Formula & Case & Theory & Remark & TS bond length of the reacting C–H pair [Å] & TS bond length of the reacting H–Ru pair [Å] & TS bond length of the reacting C–Ru pair [Å] \\
\hline
clean (0001) facet of Ru & reaction HfCp(NMe2)3 → C11H22HfN3* + H* (by C-H scission; HfCp(NMe2)3 = (cyclopentadienyl)tris(dimethylamido)hafnium) at a full inhibitor layer of butyl(dimethylamino)dimethylsilane (bound by SiMe2(nBu)(NMe2) → SiC8H20N* + ½ H2; 1.9 per nm²), less one molecule per cell,, A = 1.57 nm² per cell & r²SCAN+rVV10 & an unconfirmed saddle; the inhibitors move aside, over an unknown barrier & 1.42 & 1.68 & 2.54 \\